DFT-PBE predicts that a (101)-oriented surface of FeO (ferrous oxide) (P4_2/mmc) (t_film = 4.9 Å) (remark: not the ground state) has a work function of 5.00 eV. Measurements on FeO (NaCl type, Fm-3m) find a work function of 3.85 eV.